PBEsol ΔSCF on r2SCAN+rVV10 geometries predicts that a C atom (in C11H20O2; bonded to 2 C and O) of reacted 2,2,6,6-tetramethyl-3,5-heptanedione (enol) (inserted into a surface Si-N bond) on a-Si3N4 with 4.3 NH2 sites and 4.3 NH sites per nm² of surface (adsorbate coverage of 0.43 per nm²) (remark: its lab check passed, but had no case like this; one small patch, and a learned potential made the glass; the surface is metastable, as it has a lower form; other products may be lower) has a core-level C 1s binding energy (from the vacuum level of the adsorbate-free surface, calibrated to one measured line) of 290.19 eV.

rev-vdW-DF2 predicts that Pd in place of one Si atom 4.2 Å below the Si-terminated TaSi2(10-12) surface has a height of Pd above the clean surface's top atoms of -4.05 Å, a displacement of Pd from the lattice site of 0.12 Å, a distance from Pd to the nearest Si of 2.50 Å, a distance from Pd to the nearest Ta of 2.72 Å, a Bader charge of Pd of -0.84 e and a largest displacement of a host atom of 0.24 Å.

G0W0@ωB97X-D3(BJ)//ωB97X-D3(BJ) predicts that gaseous Ru(O)H2 (name: dihydridooxoruthenium) (remark: not checked against measurements) has a binding energy of occupied level 1 (counted from the highest, with levels of like energy grouped) of 9.2 eV, a binding energy of occupied level 2 (counted from the highest, with levels of like energy grouped) of 9.6 eV, a binding energy of occupied level 3 (counted from the highest, with levels of like energy grouped) of 10.5 eV, a binding energy of occupied level 4 (counted from the highest, with levels of like energy grouped) of 11.6 eV, a binding energy of occupied level 5 (counted from the highest, with levels of like energy grouped) of 11.9 eV and a binding energy of occupied level 6 (counted from the highest, with levels of like energy grouped) of 12.0 eV.

r2SCAN+rVV10 gives an O atom (bonded to C and Ti, and to Ru of the surface; one of 3 alike) of intact adsorbed Ti(OiPr)4 on clean Ru(0001) (adsorbate coverage of 0.63 per nm²) a bond length O-C of 1.43 Å, a bond length O-Ti of 1.88 Å, a bond length O-Ru (to the surface) of 2.14 Å and a height above the adsorbate-free surface's top heavy atom of 2.2 Å.

r²SCAN gives the (P_Te + H_i) complex in CdTe (charge 0, C3v symmetry, local vibrational mode: the highest of 4, mainly a stretch of P-H) (remark: the structure may be metastable in r2SCAN) a share of the mode's kinetic energy (on the defect's H) of 0.97, a share of the mode's kinetic energy (on the defect's P) of 0.03 and an angle of the motion from a ⟨111⟩ direction (for the defect's H) of 0 degrees.

ωB97M-V/SMD//B3LYP-D4 predicts that the second transition state in the aqueous oxidation of the Si-Si bond of SiH(OSiH3)2-SiH3 (a cluster model of silicon's native oxide) by peracetic acid with HF (3 further explicit waters, etchant at 1 mol/L, its parts already together, multistep oxidation; at this point: Si-O forms, Si-Si breaks, O-O breaks and H transfer) has a Si-Si Wiberg bond order (bond to the leaving group) of 0.72, an intrinsic atomic orbital charge on the central Si of 1.27 e and an intrinsic atomic orbital charge on the leaving Si of 0.34 e.

r2SCAN on HSE06 geometries gives the point defect Rh_Ti in rutile TiO2 in P42/mnm, no. 136 (charge +1, spin 1, about Cs symmetry, nucleus: Ti with 6 O at 1.82 to 2.16 Å, 3.66 Å from the atom with the most spin, mean of 2 alike) (remark: hardly checked against measurements for such a metal; in a test radical the isotropic part was over 25% off the all-electron value) an isotropic ⁴⁷Ti hyperfine coupling a of 0.69 MHz and an axial ⁴⁷Ti hyperfine coupling b (A∥ = a + 2b) of -0.35 MHz.

r2SCAN+rVV10 predicts that the reaction O-Ni(C5H5)* + HCOOH → O-Ni(O2CH)* + CpH (co-reactant's ligand exchange; following O-H* + NiCp2 → O-Ni(C5H5)* + CpH; the grafted Ni is bonded to one O of the surface) on α-cristobalite SiO2(101) surface with a single-silanol density of 4.9 nm⁻² (A = 1.63 nm² per surface cell) has a Bader charge of the reacting Ni atom at the transition state of 0.98 e and a Bader charge of the reacting H atom at the transition state of 0.40 e.

r²SCAN predicts that Sr on Al's site in wurtzite AlN in P63mc (net spin 2 μB at charge +1 and 1 μB at charge 0) (remark: such values missed their lab check) has a relaxation energy (charge +1, from the geometry of charge 0) of 0.42 eV, a Huang Rhys factor (charge +1, from the geometry of charge 0) of 9.2, an effective phonon energy (charge +1, along the +1/0 configuration coordinate) of 29 meV, a relaxation energy (charge 0, from the geometry of charge +1) of 0.45 eV, a Huang Rhys factor (charge 0, from the geometry of charge +1) of 9.7 and an effective phonon energy (charge 0, along the +1/0 configuration coordinate) of 32 meV.

r2SCAN on HSE06 geometries gives Au on Si's site next to interstitial Fe in diamond cubic Si in Fd-3m (charge 0, spin 3/2, about Cs symmetry, nucleus: Fe with 9 Si at 2.40 to 2.91 Å and 1 Au at 2.56 Å, part of the defect and with the most spin) a net spin on the atom (in its Voronoi cell) of 2.584 electrons.

r2SCAN+rVV10 on rescaled r2SCAN geometries gives Ar diffusing interstitially in tetragonal Al3Ti in I4/mmm, no. 139 (host Al pushed off its site and replaced by Ar in the relaxed initial state) (remark: not checked against measurements; the lowest interstitial has a host atom off its site, which may take a high barrier to reach; in the undisturbed crystal it would dissolve less, bind to vacancies much more strongly and perhaps move faster; reaching this path from the most stable site may cost more) a migration barrier for diffusion within the (001) plane (without zero-point energy) of 1.39 eV and a migration barrier for diffusion within the (001) plane (with zero-point energy from r2SCAN) of 1.39 eV.

harmonic transition-state theory on optB88-vdW//rev-vdW-DF2 predicts that bromine loss from adsorbed SiBr3N(CH3)2 (SiBr3N(CH3)2* → SiBr2N(CH3)2* + Br*) on the Si/Ti-terminated C54-TiSi2(131) slab with bulk axes a < b < c (remark: the same calculation in rev-vdW-DF2 missed its lab check on barriers; a bond is so stretched that an adsorbate may be little more than its pieces; no saddle was found on the path) has a log10 of the backward rate constant in s⁻¹ (300 °C, per site at unit coverages) of -10.1.